Task: estimate the MS2 result for GeBiSbTe4 (space group R3m).
Answer: electron effective mass 0.10 m₀

Task: estimate the AM05 result for TlTiPSe5 (space group C2/m) (remark: doubtful).
Answer: electron effective mass 1.00 m₀

Task: estimate the PBE+D3(BJ) result for a nanosheet of WSSe (space group P-3m1) (1 ML) (remark: doubtful).
Answer: electron effective mass 0.69 m₀

Q: What does GLLB-SC give for Ge4S2SeTe (space group Pm)?
A: The electron effective mass is 0.18 m₀.